We ran DFT-r2SCAN on an O atom (bonded to 1 In and 2 Ga; 2.43 Å from the defect) at interstitial H (charge -1; as H on metal; nearest metals In at 1.8 Å, In at 2.0 Å, In at 3.0 Å, Ga at 3.0 Å and Zn at 3.2 Å) in amorphous In-Ga-Zn-O (In:Ga:Zn = 2:1:2) (remark: such values missed their lab check; a learned potential made the glass; usually not the lowest form at this charge) and found that its oxygen-17 quadrupolar coupling C_Q is -3.30 MHz and its asymmetry ηQ of the quadrupole coupling tensor is 0.68.
When an O atom (neighbours Ga at 1.83 Å (which has 4 O), Zn at 1.90 Å (4 O), Zn at 1.92 Å (5 O); 2.51 Å from the defect) at interstitial H (charge 0; as H on metal; nearest metals Zn at 1.8 Å, Zn at 1.8 Å, Zn at 2.5 Å, Zn at 2.6 Å and Ga at 2.8 Å) in InGaZnO4 (amorphous, low density, 5.53 g/cm³) is calculated with LAK on r2SCAN geometries (remark: a learned potential made the glass; the structure isn't a minimum in HSE06; this form is never the stable one in HSE06), the s-like net spin within the atom's PAW radius is 0.002 electrons and the p-projected spin density integrated over the atomic PAW sphere is 0.066 electrons.
We ran DFT-PBEsol on the band of the N-H stretch of NH bonded to Al and Hf (one mode per cell) at the reacting site after the step N-H* + Hf(NMe2)4 → N-Hf(NMe2)3* + HNMe2 on AlN(10-10) slab with a single H adsorbed on every top-layer N and a single NH2 on every top-layer Al (0.9 nm² cell) (remark: not checked against measurements; the product may have lower forms; rough, from few k-points) and found that its infrared band strength per cell, summed over the two in-plane axes is 6.6 km/mol.
We ran DD-PBE0 on HSE06 geometries on a complex of carbon incorporated on the silicon sublattice and hydrogen in an interstitial position in quartz (silicon dioxide) [P3221] (charge 0, spin 1/2, about C1 symmetry, nucleus: Si with 4 O at 1.60 to 1.61 Å, 2.93 Å from the atom with the most spin) (remark: this charge is never the stable one) and found that its spin-up minus spin-down electron count in the atom's Voronoi cell is 0.012 electrons.
When the reaction Sc* + F* + SiCl4(g) → ScCl* + SiFCl3(g) at a top Sc atom (originally bonded to 6 F) on ScF3 (100) facet at its site of sixfold coordination (1.62 nm² cell) is calculated with HSE06-D3(BJ)//r2SCAN+rVV10 (remark: not checked against measurements), the reaction energy of ligand uptake is -0.39 eV.
When an m-HfO2 (-111) slab in vacuum (P21/c, 2 cation layers) (with 4 × (O replaced by 2 F) on each face per 44 Å² cell) is calculated with r2SCAN+rVV10 (remark: not checked against measurements; it may have no barrier to the lower form; only metastable), the cation-plane spacing d(1–2), numbered from the outermost plane, mean of top and bottom is 3.402 Å.
When the reaction Ru(tmm)(CO)3 → C7H5O3Ru* + H* (by C-H scission; Ru(tmm)(CO)3 = tricarbonyl(trimethylenemethane)ruthenium) at a full inhibitor layer of 1,2,4-triazole (bound by triazole → C2H3N3*; 3.8 per nm²) on clean Ru(0001) (1.57 nm² cell, gas at 10 Pa) is calculated with transition-state theory on rev-vdW-DF2//r2SCAN+rVV10 (remark: not checked against measurements; assumes that the H is carried off; with estimated vibrations), the log10 of the net rate per site in s⁻¹ at 150 °C, for this reaction in the absence of competing ones is -8.7, the log10 of the net rate per site in s⁻¹ at 250 °C, for this reaction in the absence of competing ones is -7.3 and the log10 of the net rate per site in s⁻¹ at 350 °C, for this reaction in the absence of competing ones is -6.3.
We ran DFT-HSE06 on tantalum incorporated on the hafnium sublattice in triclinic ordered Hf0.5Zr0.5O2 [P-1] (an ordered alloy) (remark: spin-orbit coupling matters here, and is left out; less sure for a partly filled d or f shell; the host's gap may be too narrow; this method missed its lab check) and found that its (+/0) level relative to the valence band maximum is 4.60 eV, its (+/0) level's depth below the conduction band minimum is 0.85 eV, its (0/-) level relative to the valence band maximum is 5.08 eV and its (0/-) level's depth below the conduction band minimum is 0.37 eV.
When CHC(CH)N(ads) → CHCCH(ads) + N(ads) on CoSi2(111) (Si termination, Si precoverage 16.1 nm⁻²) (1.12 nm² cell) is calculated with rev-vdW-DF2 (remark: not checked against measurements; the surface itself rearranges; the products may have a lower form, or attract), the energy of reaction with all species adsorbed separately is -0.31 eV.
When a Cl atom (bonded to Ge of the surface) of reacted SiCl4 (split into Cl3Si (on Ge) and Cl (on Ge)) on bare Ge(100) p(2×2) surface with tilted dimers (coverage 0.78 per nm²) is calculated with HSE06 ΔSCF on r2SCAN+rVV10 geometries (remark: its lab check passed, but had no case like this; other products may be lower), the EB(Cl 2p3/2) (adsorbate-free surface E_vac = 0, calibrated to one experimental line) is 203.03 eV.
When (benzene)(1,3-cyclohexadiene)ruthenium adsorbed on clean Mo(110) (1.12 nm² cell) is calculated with r2SCAN+rVV10 (remark: crowded by its periodic images; the adsorbed molecule has a nearly broken bond), the adsorption energy of the intact molecule, negative when bound is -5.17 eV.
We ran DFT-PBEsol on pseudomorphic Ru on Pd(111) (remark: the same calculation in r2SCAN+rVV10 missed its lab check on wetting) and found that its incremental formation energy per atom of layer 1 vs. unstrained bulk metal (negative values indicate wetting) is 0.89 eV, its energy change per atom on transferring metal from its unstrained bulk to monolayer 2 is -0.26 eV, its energy change per atom on transferring metal from its unstrained bulk to monolayer 3 is -0.03 eV, its Δγ = (EML/sub − E_sub − N E_bulk)/A is 2.19 J/m², its first-layer binding energy per atom with respect to isolated gas-phase atoms (positive if bound) is 6.88 eV and its overlayer-to-subsurface energy difference per atom, E_sub − E_surf, for the first ML capped by one substrate layer is -0.58 eV.
When Ni_4/hydroxylated α-Al2O3(0001) with 15.3 μ-OH per nm² (lowest form found, unreacted with the surface) is calculated with rev-vdW-DF2 (remark: the same calculation in r2SCAN+rVV10 missed its lab check; may include a change of the surface itself; a cluster changed between flat and heaped in this method; the flat form isn't level), the energy gain per atom on clustering of isolated adatoms (positive if clustering is favourable) is 1.36 eV, the detachment energy of one atom to an isolated adatom is 2.18 eV, the energy per metal atom referenced to the bulk phase of the metal is 2.21 eV and the fragmentation energy, N → 2 + 2 atoms, both fragments adsorbed is 2.28 eV.
When W atom adsorbed on the Si-terminated (112) surface of tetragonal WSi2 is calculated with rev-vdW-DF2 (remark: this method missed its lab check), the formation energy relative to W(s) is 1.45 eV.
We ran PBE0-D3(BJ)/SMD//B3LYP-D4 on the aqueous cleavage of the Si-O bond of SiF-O at a corner of the cage Si4O6, whose other corners bear H (a cluster model of SiO2) by acid hydrolysis with H3O⁺ (3 further explicit waters, etchant at 1 mol/L, an alternative to the lowest path found, associative path) (remark: this method missed its lab check; probably too high, as the hydronium must stay beside the bond) and found that its Δ‡G at 25 °C (greatest increase from the reactants or any preceding local minimum) is 60.4 kJ/mol.
We ran optB88-vdW//rev-vdW-DF2 on the reaction 21 AlH3(N(CH3)3)(g) + 2 RhF6(g) → Rh2Al9(s) + 12 AlF(g) + 21 N(CH3)3(g) + 63/2 H2(g) (remark: this method missed its lab check, putting depositions too far uphill) and found that its reaction energy (electronic) is -16.74 eV, its Gibbs reaction energy at 200 °C, all gases at 1 bar each is -43.94 eV, its Gibbs reaction energy at 300 °C, all gases at 1 bar each is -49.22 eV and its Gibbs reaction energy at 400 °C, all gases at 1 bar each is -54.51 eV.
When nitrogen in an interstitial position in cubic boron monoarsenide (charge -1) is calculated with DFT-r2SCAN (remark: rough, as an atom is too loosely held to be harmonic), the spring constant for stretching between nitrogen and the closest boron atom is 33.5 eV/Å², the spring constant for stretching between nitrogen and the closest arsenic atom is 28.1 eV/Å², the radial N–As force constant kr (2nd closest neighbouring As atom) is 2.5 eV/Å² and the bond-stretching force constant between nitrogen and each of its 2nd to 3rd closest boron atoms is 2.2 eV/Å².
We ran rev-vdW-DF2 on the reaction Ni(tmeda)* → Ni* + tmeda* on Al/Ni-terminated NiAl(110) (tmeda: tetramethylethylenediamine) (remark: DFT didn't follow the whole path) and found that its length of the breaking Ni-N bond in the transition state is 2.78 Å, its imaginary frequency of the transition state (magnitude, rigid slab) is 34 cm⁻¹, its Bader charge on the adsorbate in the transition state (net) is -0.77 e and its ZPE correction to the forward barrier is -0.06 eV.
When Al substituting for Cu at the asymmetric 37° grain boundary (-4 -3 5)/(-1 0 1) in θ-CuAl2 (lowest arrangement found, 3.47 antisite atoms per nm²) is calculated with LAK + Landauer transport (remark: the same calculation in r2SCAN missed its lab check on pure metals' clean boundaries), the RA product is 0.597 fΩ m², the average electron reflection coefficient, incident from the (-4 -3 5) grain is 36.3 %, the average electron reflection coefficient, incident from the (-1 0 1) grain is 36.6 % and the Landauer G/A is 0.6106 ×10¹⁵ S/m².
When the [Zr(OH)6]²⁻ anion in water (octahedral, singlet) is calculated with ωB97M-V/SMD//B3LYP-D4 with no outer waters, the E_HOMO is -9.744 eV, the LUMO energy (may be a diffuse state) is 0.831 eV, the Gibbs energy of solvation in a continuum solvent is -930.7 kJ/mol and the dipole moment relative to the centre of mass is 4.74 D.
We ran DFT-HSE06 on a complex of carbon incorporated on the oxygen sublattice and an oxygen monovacancy in monoclinic zirconium oxide (charge -1, spin 1/2, on the O site with 4 Zr at a mean 2.21 Å and the O site with 3 Zr at a mean 2.09 Å, about C1 symmetry, nucleus: Zr with 6 O at 2.04 to 2.28 Å, with the most spin) and found that its spin-up minus spin-down electron count in the atom's Voronoi cell is 0.336 electrons, its spin-up minus spin-down s occupation in the atom's PAW sphere is 0.031 electrons, its p-projected spin magnetization within the atom's PAW sphere is 0.008 electrons, its d-orbital spin population in the atom's PAW sphere is 0.136 electrons and its f component of the site's PAW-sphere spin magnetisation is 0.001 electrons.
We ran transition-state theory with Eckart tunneling on PW6B95-D3(BJ)//ωB97X-D3(BJ) on the gas-phase protolysis MoO2Cl2 + HN(CH3)2 → MoO2(N(CH3)2)Cl + HCl (remark: the same calculation in ωB97M-V missed its lab check on rates) and found that its log10 k at 100 °C (high-pressure limit, k in cm³ molecule⁻¹ s⁻¹) is -20.8, its log10 k at 200 °C (high-pressure limit, k in cm³ molecule⁻¹ s⁻¹) is -19.5, its log10 k at 300 °C (high-pressure limit, k in cm³ molecule⁻¹ s⁻¹) is -18.6 and its log10 k at 400 °C (high-pressure limit, k in cm³ molecule⁻¹ s⁻¹) is -17.9.
When an O atom (bonded to 2 Ga at 1.87 to 1.96 Å and 1 In at 2.24 Å; 2.7 Å from the defect's centre; 2.5 Å into the amorphous InGa3Zn2O8 from the interface) at an O vacancy (charge 0; 2.5 Å into the amorphous InGa3Zn2O8 from the interface) in a stack of a-HfO2/a-InGa3Zn2O8 stack is calculated with r2SCAN ΔSCF on HSE06 geometries (remark: atoms' shifts narrowly missed their lab check; one small model of the interface), the O 1s chemical shift from the average binding energy in the bulk-like region of the amorphous InGa3Zn2O8 in the absence of the defect is -0.38 eV.
We ran r2SCAN+rVV10 on polar orthorhombic (Pca21) ZrO2 with Ge on 6.25% of the cation sites ((001) film at -2% biaxial strain, one quasi-random Zr30Ge2O64 cell, uniform polarization reversal with oxygen crossing the cation planes, through Pbcm) (remark: not checked against measurements) and found that its ferroelectric switching barrier is 120.1 meV per formula unit, its energy of the switched state relative to the initial state, with the dopant sites unchanged is 0.3 meV per formula unit and its Ps = ΔP/2 along the c axis is 73.9 μC/cm2.
When Ir ad-cluster of 4 atoms on Cu(100) (lowest form found, unreacted with the surface) is calculated with DFT-PBEsol (remark: the same calculation in r2SCAN+rVV10 missed its lab check; a larger cell may hold a lower, longer shape), the energy gain per atom on clustering of isolated adatoms (positive if clustering is favourable) is 1.02 eV, the energy per metal atom referenced to the bulk phase of the metal is 1.61 eV, the Eb = (E_slab + n E_atom − E_cluster/slab)/n is 6.77 eV and the fragmentation energy, N → 2 + 2 atoms, both fragments adsorbed is 2.00 eV.
We ran harmonic transition-state theory on RPBE//rev-vdW-DF2 on the surface reaction CH2CHCCH_ads → CH2CHCC_ads + H_ads on IrAl(110), Al/Ir termination and found that its log10 of the forward rate coefficient in s⁻¹ at 200 °C is 1.1, its log10 of the forward rate coefficient in s⁻¹ at 300 °C is 3.5, its log10 of the forward rate coefficient in s⁻¹ at 400 °C is 5.2, its log10 of the backward rate constant in site⁻¹ s⁻¹ at 300 °C and unit coverages is 7.0 and its log10 of the probability of reaction per surface impingement from the gas at 300 °C is -0.8.
We ran rev-vdW-DF2 on H2 adsorbed on Si-terminated MnP-type RhSi(011) (axes b < a < c) and found that its H–H bond length in the adsorbate is 0.75 Å.
We ran LAK on r2SCAN geometries on β-Ga2O3 (space group C2/m) doped with 3.2×10²¹ cm⁻³ Br (5.56% substitution on the O sublattice) (periodic array of neutral dopants, site beside 3 Ga (1 of them tetrahedral), at the undoped r2SCAN lattice, no spin-orbit coupling) (remark: not checked against measurements; forms that distort the whole host were lower) and found that its root-mean-square matrix element for electron scattering by dopants, multiplied by the cell volume, at wavevector transfer 0.87 Å⁻¹ and 1.74 eV from the band edge is 49 eV Å³.
When an O atom (bonded to 1 In and 2 Ga; 2.27 Å from the defect) at interstitial H (charge +1; as a hydroxyl; nearest metals Ga at 2.5 Å, Ga at 2.5 Å, Ga at 2.7 Å, Ga at 2.8 Å and Ga at 3.1 Å) in a-In-Ga-O (cation ratio In:Ga = 1:5) is calculated with DFT-r2SCAN (remark: not checked against measurements; a learned potential made the glass; without the cell's charged background, about 0.2 eV higher per unit of positive charge; with the core hole its sign may differ), the initial-state O 1s core-level shift (CLS) from the mean O binding energy in the defect-free film is 0.83 eV and the change in the atom's initial-state O 1s binding energy on introducing the defect is 0.26 eV.
We ran LAK on r2SCAN geometries on an O atom (bonded to 1 In, 1 Ga and 1 Zn; 2.74 Å from the defect) at an O vacancy (charge +2; the missing O was bonded to 1 In, 2 Ga and 1 Zn; nearest metals Ga at 1.9 Å, Ga at 2.2 Å, Zn at 2.3 Å, In at 2.7 Å and Ga at 3.0 Å) in amorphous In-Ga-Zn oxide (In:Ga:Zn = 2:3:1) (remark: such values missed their lab check; a learned potential made the glass) and found that its oxygen-17 quadrupolar coupling C_Q is 5.61 MHz.
We ran DD-PBE0 on HSE06 geometries on a selenium substitutional in elemental silicon-I (charge +1, spin 1/2, about Td symmetry, nucleus: Si with 4 Si at 2.36 Å, 5.83 Å from the atom with the most spin, mean of 12 alike) and found that its spin-up minus spin-down electron count in the atom's Voronoi cell is 0.006 electrons.
We ran PBEsol ΔSCF on r2SCAN+rVV10 geometries on an O atom (bonded to C, and to Ti of the surface; O-C 1.17 Å, O-surface Ti 2.50 Å) of intact adsorbed tricarbonyl(2,3-dimethylbutadiene)ruthenium on clean (100) surface of TiN (coverage 0.86 per nm²) (remark: not checked against measurements) and found that its O 1s binding energy shift vs. C-bonded O in gaseous Ru(dmbd)(CO)3 after adding the work function of the surface without the adsorbate is -2.89 eV.